Simulation summary

[HISS] CaPdAl6 in P4/mmm, no. 123, (001) plane strained biaxially by -2.4%: volume per atom = 18.9 Å³/atom
[HSE06] Rb2BiOF5 in I4mm, no. 107: calculated E_gap = 3.93 eV